DFT results

Crystal  Space group  Theory  Formation energy [eV/atom]
Cu6TaNbTe8  P-4m2  HSEsol  -0.39